Relaxed structures from a DFT study of Ge on Al's site at the Sb core of the 90° Shockley partial in AlSb (F-43m)

They can include metastable forms and reference structures, such as a clean host or a free molecule. Learned potentials proposed many of the starting structures, and made any amorphous part.

The defect in the dipole's cell (Al287GeSb288, net moment 1 μB), relaxed in r2SCAN:
576
Lattice="21.3824 -21.4636 0.0156 23.9224 21.4636 -0.0279 0 0 17.4789" pbc="T T T"
Sb 22.249 -18.342 0.032
Al 24.745 -17.437 0.029
Sb 17.066 -14.751 0.029
Sb 24.63 -14.763 0.017
Al 19.594 -13.855 0.027
Al 27.116 -13.828 0.007
Sb 11.96 -11.193 0.035
Sb 19.559 -11.173 0.018
Al 14.495 -10.272 0.009
Al 22.085 -10.282 0.011
Sb 22.12 -7.602 0.007
Al 32.096 -6.8 0.005
Al 9.372 -6.68 0.026
Al 17.09 -6.696 0.006
Al 24.644 -6.703 -0.002
Sb 39.425 -4.072 0.014
Sb 9.28 -3.997 0.03
Sb 17.22 -4.018 -0.002
Al 4.175 -3.127 0.025
Al 19.786 -3.128 -0.002
Sb 41.559 -0.464 0.034
Al 38.998 0.393 0.04
Al 1.24 0.452 0.041
Sb 8.307 3.123 -0.006
Sb 23.025 3.127 -0.011
Sb 38.58 3.072 0.027
Sb 15.633 3.264 -0.007
Al 41.095 4.031 0.016
Al 18.128 4.086 -0.004
Sb 33.329 6.636 0.029
Sb 18.2 6.741 0
Sb 25.687 6.711 -0.007
Al 20.701 7.626 -0.008
Al 28.226 7.593 0
Al 35.878 7.554 0.022
Sb 20.721 10.293 -0.001
Sb 28.265 10.276 0.001
Al 15.715 11.129 0.015
Al 23.227 11.19 -0.007
Al 30.799 11.167 0.017
Sb 23.185 13.865 -0.005
Sb 30.772 13.855 0.004
Al 18.157 14.724 -0.002
Al 25.696 14.757 -0.004
Sb 25.582 17.434 -0.007
Al 20.512 18.328 0.005
Al 34.615 -3.327 0.134
Sb 3.797 -0.458 0.102
Al 8.66 0.441 0.082
Al 33.311 3.928 0.069
Sb 15.681 13.785 0.052
Al 15.098 0.675 0.307
Sb 35.02 -0.742 0.476
Al 12.729 0.667 1.42
Sb 13.319 -3.899 2.03
Al 13.258 -6.607 2.126
Sb 31.294 -0.512 2.117
Sb 37.534 -0.499 2.107
Al 26.472 0.46 2.094
Sb 11.941 3.174 2.065
Al 9.475 7.632 2.122
Sb 18.488 -18.328 2.215
Al 20.999 -17.424 2.217
Sb 20.872 -14.75 2.207
Sb 28.365 -14.726 2.175
Al 15.751 -13.903 2.216
Al 23.383 -13.858 2.2
Sb 15.748 -11.196 2.202
Sb 23.338 -11.183 2.192
Sb 30.826 -11.182 2.163
Al 33.345 -10.359 2.174
Al 18.287 -10.285 2.205
Al 25.846 -10.281 2.189
Al 10.695 -10.246 2.218
Sb 33.329 -7.716 2.172
Sb 18.327 -7.595 2.206
Sb 25.869 -7.609 2.183
Sb 10.707 -7.53 2.207
Al 20.871 -6.705 2.194
Al 28.382 -6.729 2.172
Sb 28.474 -4.054 2.168
Sb 5.493 -4.003 2.218
Sb 21.005 -4.023 2.196
Al 30.984 -3.187 2.173
Al 15.962 -3.075 2.162
Al 23.55 -3.113 2.175
Al 38.177 -3.113 2.174
Sb 23.906 -0.446 2.157
Al 19.031 0.451 2.209
Al 42.806 0.471 2.19
Sb 4.609 3.114 2.196
Sb 19.294 3.123 2.182
Sb 26.836 3.124 2.159
Al 37.198 3.837 2.221
Al 21.805 4.034 2.178
Al 29.42 3.987 2.165
Al 7.066 4.079 2.15
Al 14.387 4.155 2.151
Sb 37.141 6.575 2.203
Sb 21.924 6.709 2.178
Sb 29.506 6.679 2.176
Sb 14.452 6.796 2.181
Al 16.964 7.616 2.185
Al 24.44 7.615 2.178
Al 32.064 7.551 2.222
Sb 16.971 10.271 2.196
Sb 24.48 10.293 2.18
Sb 32.091 10.261 2.2
Al 19.465 11.178 2.182
Al 27.003 11.189 2.183
Sb 19.42 13.847 2.179
Sb 26.978 13.872 2.184
Al 21.916 14.748 2.18
Al 29.503 14.777 2.191
Sb 21.799 17.42 2.174
Al 24.289 18.326 2.176
Sb 23.951 20.999 2.19
Al 35.818 -6.836 2.27
Sb 35.77 -4.192 2.348
Al 8.019 -3.054 2.252
Sb 16.531 -0.451 2.256
Al 5.106 0.46 2.264
Sb 34.546 2.99 2.287
Sb 7.708 -0.379 2.423
Al 33.786 0.396 2.513
Sb 12.769 -0.408 3.955
Ge 39.105 0.403 4.187
Sb 14.503 -7.527 4.347
Sb 32.085 -4.256 4.336
Sb 39.468 -4.033 4.337
Al 12.155 -3.011 4.271
Sb 27.575 -0.459 4.326
Al 30.084 0.449 4.255
Sb 15.556 3.118 4.314
Al 25.58 4.033 4.346
Al 10.742 4.124 4.276
Sb 10.725 6.778 4.296
Sb 22.257 -18.334 4.403
Al 24.755 -17.431 4.397
Sb 17.076 -14.763 4.395
Sb 24.631 -14.761 4.385
Al 19.602 -13.86 4.392
Al 27.128 -13.864 4.375
Sb 11.959 -11.198 4.395
Sb 19.565 -11.181 4.383
Sb 27.076 -11.199 4.37
Al 22.089 -10.288 4.378
Al 29.579 -10.326 4.352
Al 14.484 -10.239 4.374
Sb 29.571 -7.674 4.356
Sb 22.124 -7.61 4.372
Al 32.09 -6.889 4.355
Al 17.066 -6.663 4.387
Al 24.643 -6.704 4.366
Al 9.45 -6.557 4.396
Sb 17.163 -3.973 4.394
Sb 24.765 -4.029 4.359
Sb 9.479 -3.822 4.401
Al 4.149 -3.138 4.392
Al 19.753 -3.108 4.376
Al 27.288 -3.131 4.35
Sb 3.793 -0.465 4.392
Sb 20.139 -0.446 4.442
Sb 41.718 -0.449 4.43
Al 15.272 0.436 4.417
Al 1.266 0.464 4.379
Al 22.699 0.46 4.374
Sb 23.039 3.127 4.358
Sb 30.666 3.083 4.376
Sb 38.61 3.092 4.411
Sb 8.247 3.254 4.365
Al 18.058 4.016 4.359
Al 41.136 4.021 4.378
Sb 33.326 6.619 4.428
Sb 18.169 6.689 4.367
Sb 25.702 6.715 4.356
Al 35.874 7.549 4.377
Al 20.675 7.594 4.361
Al 28.241 7.609 4.355
Al 13.219 7.651 4.362
Sb 13.212 10.298 4.363
Sb 20.707 10.267 4.36
Sb 28.29 10.301 4.362
Al 15.73 11.131 4.385
Al 23.214 11.175 4.365
Al 30.828 11.214 4.374
Sb 15.714 13.782 4.414
Sb 23.175 13.85 4.365
Sb 30.837 13.921 4.368
Al 25.685 14.745 4.366
Al 18.178 14.752 4.358
Sb 25.565 17.42 4.363
Al 20.568 18.331 4.37
Al 34.516 -3.309 4.537
Al 33.301 3.905 4.468
Al 8.819 0.665 4.693
Sb 34.055 -0.681 5.03
Al 11.188 0.657 5.802
Sb 31.398 -0.663 6.279
Sb 11.917 3.168 6.443
Sb 30.836 -11.176 6.536
Al 28.375 -6.753 6.543
Sb 28.447 -4.089 6.539
Sb 21.013 -4.028 6.548
Sb 13.309 -3.895 6.543
Al 30.963 -3.286 6.507
Al 38.248 -3.163 6.529
Al 23.555 -3.118 6.545
Sb 37.998 -0.466 6.454
Al 26.434 0.481 6.525
Sb 19.27 3.112 6.548
Sb 26.815 3.142 6.541
Al 14.41 4.047 6.51
Al 21.794 4.02 6.539
Al 29.382 4.028 6.532
Sb 14.439 6.712 6.527
Sb 21.917 6.7 6.544
Sb 29.491 6.71 6.55
Al 9.485 7.629 6.496
Al 24.437 7.601 6.541
Sb 24.476 10.28 6.547
Al 19.463 11.161 6.541
Al 27 11.172 6.548
Sb 19.43 13.83 6.531
Sb 26.967 13.853 6.549
Al 29.491 14.751 6.548
Sb 18.492 -18.322 6.606
Al 21.006 -17.423 6.596
Sb 20.872 -14.749 6.582
Sb 28.367 -14.716 6.575
Al 23.385 -13.86 6.574
Al 15.801 -13.846 6.575
Sb 15.769 -11.156 6.555
Sb 23.335 -11.185 6.566
Al 18.306 -10.272 6.565
Al 25.844 -10.288 6.552
Al 33.345 -10.319 6.563
Al 10.694 -10.248 6.577
Sb 33.341 -7.668 6.564
Sb 18.343 -7.591 6.556
Sb 25.862 -7.619 6.552
Sb 10.705 -7.534 6.577
Al 35.848 -6.826 6.611
Al 20.882 -6.704 6.556
Al 13.254 -6.607 6.551
Sb 5.469 -4.034 6.568
Al 7.984 -3.078 6.569
Al 15.921 -3.042 6.602
Sb 23.911 -0.453 6.553
Al 4.907 0.458 6.614
Al 18.829 0.456 6.614
Al 42.908 0.493 6.598
Sb 4.605 3.13 6.571
Al 37.289 4.007 6.601
Al 7.074 4.088 6.578
Sb 37.197 6.695 6.564
Al 16.943 7.59 6.551
Al 32.046 7.581 6.582
Sb 16.965 10.252 6.567
Sb 32.084 10.282 6.565
Al 21.925 14.743 6.555
Sb 21.815 17.416 6.556
Al 24.308 18.33 6.558
Sb 24.05 21.013 6.576
Sb 35.825 -4.172 6.662
Sb 7.4 -0.452 6.668
Sb 34.747 3.079 6.667
Sb 16.218 -0.369 6.768
Al 35.524 0.499 6.91
Sb 11.147 -0.438 8.32
Al 11.798 -3.042 8.634
Sb 27.746 -0.452 8.638
Al 30.341 0.45 8.561
Al 39.182 0.458 8.636
Al 10.75 4.107 8.638
Al 27.127 -13.815 8.747
Sb 27.093 -11.152 8.74
Al 14.495 -10.267 8.745
Al 29.605 -10.281 8.72
Sb 14.535 -7.572 8.715
Sb 22.122 -7.598 8.747
Sb 29.623 -7.614 8.727
Al 32.136 -6.75 8.741
Al 17.089 -6.695 8.745
Al 24.646 -6.7 8.737
Sb 32.198 -4.075 8.729
Sb 39.476 -4.111 8.707
Sb 17.217 -4.017 8.738
Sb 24.773 -4.02 8.732
Al 19.782 -3.126 8.737
Al 27.301 -3.113 8.715
Sb 20.152 -0.464 8.734
Sb 41.685 -0.466 8.746
Al 22.679 0.465 8.717
Sb 8.306 3.124 8.734
Sb 23.024 3.13 8.729
Sb 30.695 3.108 8.689
Sb 15.634 3.263 8.731
Al 25.564 4.039 8.725
Al 18.128 4.087 8.734
Sb 18.201 6.741 8.736
Sb 25.686 6.715 8.733
Sb 10.716 6.758 8.678
Al 13.222 7.606 8.71
Al 20.701 7.629 8.729
Al 28.225 7.597 8.739
Al 35.872 7.571 8.747
Sb 13.216 10.256 8.714
Sb 20.72 10.297 8.732
Sb 28.264 10.279 8.741
Al 23.229 11.186 8.735
Sb 23.19 13.86 8.741
Sb 30.77 13.856 8.743
Al 18.184 14.69 8.719
Al 25.701 14.754 8.74
Sb 25.59 17.43 8.743
Al 20.554 18.314 8.738
Sb 22.264 -18.336 8.783
Al 24.758 -17.429 8.775
Sb 24.641 -14.754 8.759
Sb 17.075 -14.739 8.77
Al 19.604 -13.848 8.767
Sb 11.957 -11.181 8.768
Sb 19.563 -11.167 8.757
Al 22.089 -10.278 8.75
Al 9.371 -6.678 8.764
Sb 9.278 -3.996 8.769
Al 4.183 -3.13 8.772
Al 8.658 0.441 8.822
Al 1.29 0.462 8.822
Sb 38.6 3.094 8.776
Al 33.307 3.937 8.799
Al 41.122 4.048 8.762
Sb 33.327 6.643 8.762
Al 15.719 11.129 8.751
Al 30.798 11.168 8.753
Sb 15.694 13.787 8.786
Al 34.723 -3.274 8.9
Sb 3.832 -0.458 8.859
Al 15.098 0.675 9.046
Sb 35.274 -0.662 9.381
Al 12.728 0.666 10.156
Sb 37.885 -0.655 10.683
Sb 13.318 -3.897 10.769
Sb 31.318 -0.502 10.816
Al 26.466 0.465 10.831
Sb 11.942 3.173 10.803
Sb 20.875 -14.746 10.949
Sb 28.367 -14.724 10.915
Al 23.387 -13.854 10.94
Sb 15.747 -11.186 10.939
Sb 23.343 -11.179 10.931
Sb 30.828 -11.179 10.901
Al 33.348 -10.358 10.91
Al 18.288 -10.281 10.944
Al 25.851 -10.276 10.927
Sb 33.335 -7.713 10.908
Sb 18.327 -7.591 10.945
Sb 25.877 -7.604 10.919
Sb 10.706 -7.527 10.946
Al 20.87 -6.703 10.932
Al 28.39 -6.722 10.907
Al 13.258 -6.606 10.866
Sb 21.002 -4.022 10.934
Sb 28.487 -4.045 10.898
Al 38.257 -3.297 10.917
Al 31 -3.179 10.906
Al 15.961 -3.074 10.903
Al 23.546 -3.111 10.912
Sb 23.902 -0.444 10.896
Sb 4.614 3.114 10.943
Sb 19.294 3.125 10.921
Sb 26.833 3.128 10.897
Al 37.182 3.891 10.947
Al 21.804 4.037 10.919
Al 29.416 3.991 10.903
Al 7.07 4.08 10.892
Al 14.388 4.154 10.889
Sb 37.133 6.611 10.928
Sb 21.922 6.713 10.918
Sb 29.505 6.682 10.915
Sb 14.453 6.794 10.919
Al 9.476 7.634 10.861
Al 16.966 7.612 10.922
Al 24.439 7.615 10.92
Sb 16.973 10.267 10.932
Sb 24.48 10.293 10.925
Sb 32.09 10.266 10.937
Al 19.468 11.172 10.922
Al 27.003 11.188 10.926
Sb 19.424 13.84 10.923
Sb 26.978 13.87 10.93
Al 21.919 14.743 10.925
Al 29.504 14.775 10.934
Sb 21.8 17.416 10.927
Al 24.29 18.327 10.924
Sb 23.95 21.001 10.943
Sb 18.494 -18.321 10.965
Al 21.006 -17.419 10.963
Al 15.753 -13.889 10.953
Al 10.694 -10.242 10.957
Al 35.83 -6.859 11.013
Sb 5.494 -4.005 10.965
Al 8.02 -3.056 10.996
Sb 16.53 -0.45 10.997
Al 5.115 0.461 11.025
Al 19.029 0.453 10.95
Al 42.807 0.476 10.953
Sb 34.532 3.033 11.033
Al 32.061 7.558 10.957
Sb 35.794 -4.21 11.115
Sb 7.715 -0.38 11.17
Al 33.779 0.445 11.286
Sb 12.766 -0.408 12.693
Al 12.155 -3.012 13.012
Al 30.101 0.446 12.973
Al 38.898 0.448 13.022
Al 10.744 4.121 13.015
Sb 10.723 6.774 13.034
Sb 22.256 -18.338 13.148
Al 24.754 -17.432 13.139
Sb 17.066 -14.759 13.132
Sb 24.628 -14.763 13.126
Al 19.595 -13.862 13.13
Al 27.126 -13.866 13.114
Sb 11.959 -11.191 13.135
Sb 19.562 -11.182 13.122
Sb 27.073 -11.201 13.109
Al 22.088 -10.289 13.116
Al 29.577 -10.33 13.091
Al 14.484 -10.235 13.115
Sb 29.566 -7.678 13.093
Sb 22.124 -7.611 13.109
Sb 14.504 -7.524 13.087
Al 32.087 -6.9 13.093
Al 17.067 -6.661 13.127
Al 24.643 -6.704 13.101
Al 9.452 -6.56 13.139
Sb 32.079 -4.267 13.068
Sb 39.462 -4.088 13.146
Sb 17.164 -3.971 13.134
Sb 24.765 -4.028 13.091
Sb 9.481 -3.825 13.144
Al 4.143 -3.138 13.137
Al 19.754 -3.107 13.116
Al 27.287 -3.128 13.078
Sb 3.777 -0.466 13.142
Sb 27.586 -0.457 13.052
Sb 41.489 -0.461 13.066
Al 1.241 0.457 13.142
Al 22.7 0.46 13.116
Sb 15.556 3.119 13.053
Sb 23.039 3.128 13.098
Sb 30.663 3.084 13.113
Sb 38.561 3.11 13.115
Sb 8.25 3.252 13.106
Al 18.058 4.017 13.1
Al 25.58 4.033 13.088
Al 41.103 4.025 13.109
Sb 18.169 6.689 13.107
Sb 25.703 6.714 13.097
Al 13.217 7.644 13.1
Al 20.673 7.597 13.104
Al 28.242 7.607 13.098
Al 35.871 7.558 13.121
Sb 13.207 10.289 13.101
Sb 20.704 10.271 13.107
Sb 28.291 10.299 13.104
Al 15.727 11.109 13.125
Al 23.212 11.175 13.109
Al 30.829 11.212 13.116
Sb 23.171 13.851 13.113
Sb 30.838 13.919 13.11
Al 18.175 14.707 13.119
Al 25.681 14.746 13.11
Sb 25.558 17.422 13.113
Al 20.533 18.333 13.104
Sb 20.14 -0.445 13.183
Al 15.27 0.437 13.157
Al 33.287 3.932 13.22
Sb 33.319 6.638 13.168
Sb 15.708 13.754 13.16
Al 34.505 -3.319 13.288
Al 8.823 0.664 13.437
Sb 33.996 -0.693 13.741
Al 11.192 0.657 14.547
Sb 31.37 -0.685 15.016
Al 30.94 -3.313 15.24
Sb 11.919 3.169 15.183
Al 9.481 7.62 15.235
Sb 18.456 -18.337 15.33
Al 20.978 -17.438 15.327
Sb 20.856 -14.761 15.319
Sb 28.363 -14.721 15.314
Al 23.372 -13.87 15.312
Al 15.794 -13.847 15.317
Sb 15.767 -11.157 15.295
Sb 23.326 -11.194 15.304
Sb 30.826 -11.188 15.275
Al 10.697 -10.253 15.323
Al 18.305 -10.273 15.305
Al 25.835 -10.296 15.291
Al 33.336 -10.335 15.301
Sb 33.321 -7.69 15.304
Sb 18.343 -7.592 15.295
Sb 25.851 -7.627 15.288
Sb 10.708 -7.537 15.319
Al 35.829 -6.855 15.349
Al 28.364 -6.764 15.279
Al 20.883 -6.705 15.294
Al 13.255 -6.608 15.293
Sb 28.425 -4.099 15.269
Sb 5.469 -4.036 15.308
Sb 21.016 -4.029 15.286
Sb 13.311 -3.896 15.283
Al 38.189 -3.168 15.309
Al 7.985 -3.08 15.309
Al 23.559 -3.119 15.282
Al 15.923 -3.042 15.342
Sb 23.922 -0.454 15.289
Sb 37.874 -0.491 15.26
Al 26.449 0.477 15.261
Al 42.721 0.451 15.292
Sb 4.605 3.127 15.311
Sb 19.27 3.113 15.288
Sb 26.817 3.138 15.281
Al 14.411 4.047 15.25
Al 21.794 4.02 15.28
Al 29.384 4.021 15.277
Al 37.272 4.006 15.334
Al 7.074 4.085 15.318
Sb 14.438 6.712 15.268
Sb 21.917 6.699 15.285
Sb 29.494 6.704 15.291
Sb 37.19 6.693 15.306
Al 16.943 7.587 15.293
Al 24.438 7.6 15.282
Al 32.047 7.584 15.332
Sb 16.963 10.247 15.311
Sb 24.477 10.279 15.288
Sb 32.085 10.283 15.308
Al 19.459 11.16 15.294
Al 27 11.171 15.289
Sb 19.419 13.829 15.303
Sb 26.967 13.852 15.289
Al 29.491 14.75 15.289
Al 21.908 14.755 15.295
Sb 21.785 17.433 15.298
Al 24.279 18.338 15.296
Sb 23.921 21.013 15.293
Sb 35.785 -4.213 15.408
Sb 7.399 -0.454 15.409
Al 4.905 0.455 15.353
Al 18.829 0.456 15.355
Sb 34.728 3.088 15.398
Sb 16.217 -0.369 15.508
Al 35.392 0.482 15.643
Sb 11.15 -0.44 17.062
Al 30.355 0.439 17.323
Al 11.8 -3.044 17.374
Sb 27.754 -0.459 17.379
Sb 30.699 3.099 17.432
Al 10.751 4.106 17.379
Sb 10.714 6.757 17.418
Sb 27.076 -11.168 17.479
Al 29.587 -10.306 17.46
Sb 14.536 -7.576 17.456
Sb 29.589 -7.646 17.467
Sb 32.117 -4.144 17.466
Sb 24.772 -4.022 17.471
Al 27.301 -3.119 17.457
Sb 20.156 -0.465 17.471
Al 22.686 0.461 17.454
Al 25.566 4.035 17.466
Al 13.221 7.605 17.451
Sb 13.212 10.254 17.456
